Ti on Si's site with added H near the interface of HfO2/SiO2 on Si0.75Ge0.25(001) strained to Si, 3.2 Å into the Si0.75Ge0.25 from interface 1, the upper (001) face of Si0.75Ge0.25 against SiO2 by hybrid DFT (HSE06) (remark: one site in one model; the passivant doesn't stay bonded at the defect; this method missed its lab check) => isotropic Ti-47 hyperfine coupling of the atom with the most spin (charge state 0) 13.4 MHz